Computed values

At the LAK on r2SCAN geometries level, an O atom (bonded to 1 In and 2 Ga; 2.83 Å from the defect) at an O vacancy (charge 0; the missing O was bonded to 3 Ga; nearest metals Ga at 1.4 Å, Ga at 1.7 Å, Ga at 2.4 Å, Ga at 3.5 Å and In at 3.6 Å) in amorphous In-Ga-Zn oxide (In:Ga:Zn = 1:4:1) (remark: such values missed their lab check; a learned potential made the glass) shows a C_Q (e²qQ/h) of ¹⁷O of 4.16 MHz.

According to LAK on r2SCAN geometries, an O atom (bonded to 2 Ga and 1 Zn; 2.79 Å from the defect) at an O vacancy holding one H (charge +1; as H on metal; the missing O was bonded to 2 Ga and 1 Zn; nearest metals Ga at 1.8 Å, Ga at 2.7 Å, Zn at 3.0 Å, Zn at 3.5 Å and Ga at 3.6 Å) in amorphous Ga-Zn oxide (Ga:Zn = 1:1) (remark: such values missed their lab check; a learned potential made the glass) has a C_Q (e²qQ/h) of ¹⁷O of 4.78 MHz.

At the LAK on r2SCAN geometries level, an O atom (bonded to 1 In, 1 Ga and 2 Zn at 1.84 to 2.29 Å) in amorphous multicomponent oxide with In, Ga and Zn cations in a mole ratio of 3:2:1 (defect-free, melt-quenched sample 5) (remark: such values missed their lab check; a learned potential made the glass) shows a C_Q (e²qQ/h) of ¹⁷O of 2.36 MHz.

According to r2SCAN with semicore states, an O atom (bonded to 2 Ga and 1 Zn at 1.82 to 1.95 Å) in amorphous oxide of Ga and Zn in the atomic ratio 2:1 (defect-free, melt-quenched sample 3) (remark: such values missed their lab check; a learned potential made the glass) has a C_Q (e²qQ/h) of ¹⁷O of 4.91 MHz.

At the LAK on r2SCAN geometries level, an O atom (neighbours Zn at 1.96 Å (which has 4 O), In at 2.06 Å (5 O), In at 2.10 Å (5 O); 2.63 Å from the defect) at an O vacancy (charge 0; the missing O was bonded to 2 Ga and 1 Zn; nearest metals Ga at 1.5 Å, Zn at 1.8 Å, In at 2.5 Å, Ga at 3.0 Å and Zn at 3.2 Å) in amorphous In-Ga-Zn oxide (In:Ga:Zn = 2:3:1) (remark: such values missed their lab check; a learned potential made the glass) shows a C_Q (e²qQ/h) of ¹⁷O of 4.20 MHz and an EFG asymmetry parameter η of 0.74.

According to LAK on r2SCAN geometries, an O atom (bonded to 3 In and 1 Zn at 1.94 to 2.57 Å) in amorphous multicomponent oxide with In, Ga and Zn cations in a mole ratio of 5:1:3 (defect-free, melt-quenched sample 5) (remark: such values missed their lab check; a learned potential made the glass; the sign means little, as η is near 1) has a C_Q (e²qQ/h) of ¹⁷O of -1.97 MHz.

According to DFT-r2SCAN, an O atom (bonded to 1 Ga and 3 Zn; 3.84 Å from the defect) at an O vacancy holding two H (charge 0; as two H on metals; the missing O was bonded to 4 Zn; nearest metals Zn at 1.8 Å, Zn at 2.1 Å, Zn at 2.4 Å, Zn at 2.8 Å and Ga at 3.4 Å) in amorphous multicomponent oxide with In, Ga and Zn cations in a mole ratio of 1:3:6 (remark: such values missed their lab check; a learned potential made the glass) has a C_Q (e²qQ/h) of ¹⁷O of 3.01 MHz and an EFG asymmetry parameter η of 0.71.

At the DFT-r2SCAN level, an O atom (bonded to 1 In and 2 Ga; 2.85 Å from the defect) at interstitial H (charge -1; as a hydroxyl; nearest metals Ga at 2.5 Å, Ga at 2.6 Å, Ga at 2.8 Å, Ga at 3.0 Å and Ga at 3.2 Å) in amorphous oxide of In and Ga in the atomic ratio 1:5 (remark: such values missed their lab check; a learned potential made the glass; metals trap two of the electrons, and in HSE06 such forms are almost never as stable as charge +1; includes a lasting rearrangement of the glass) shows a C_Q (e²qQ/h) of ¹⁷O of 5.11 MHz and an EFG asymmetry parameter η of 0.59.